Simulation summary

r²SCAN predicts that BaMg9Au2 (space group I41/amd) has a number of electrons in occupied 5p states per Ba atom of 6.0, an EF-referenced center of mass of the occupied Ba 5p partial DOS of -13.90 eV, a number of electrons in occupied 5d states per Au atom of 9.8 and an EF-referenced center of mass of the occupied Au 5d partial DOS of -4.93 eV. r²SCAN predicts that Li2ZnGeS4 (space group Pna21, no. 33) has a number of electrons in occupied 3d states per Zn atom of 10, a mean energy of the filled zinc 3d states measured from the valence band edge of -5.69 eV, a number of electrons in occupied 4s states per Ge atom of 1.2, a mean energy of the filled germanium 4s states measured from the valence band edge of -9.71 eV, a number of electrons in occupied 4p states per Ge atom of 2.2 and a number of electrons in occupied 3p states per S atom of 4.9. r²SCAN predicts that Zr2GaN (space group P63/mmc) has a number of electrons in occupied 2p states per N atom of 4.0 and an EF-referenced center of mass of the occupied N 2p partial DOS of -5.36 eV. r2SCAN+U gives MgMo2O2(PO4)2 (space group P1, no. 1) a number of electrons in occupied 4d states per Mo atom of 3.8, a mean energy of the filled molybdenum 4d states measured from the valence band edge of -4.06 eV, a number of electrons in occupied 3p states per P atom of 1.0, a mean energy of the filled phosphorus 3p states measured from the valence band edge of -7.06 eV, a number of electrons in occupied 2p states per O atom of 5.0 and a mean energy of the filled oxygen 2p states measured from the valence band edge of -4.72 eV.